Computed values

AgOCN (space group P2_1/m); r2SCAN+D4; total magnetic moment per atom: 0.0 Bohr magnetons per atom